Simulation summary

[DFT-r2SCAN] CoMn₃O₈Ti₂ (I2₁2₁2₁, orthorhombic): maximum local spin moment = 4.490 μB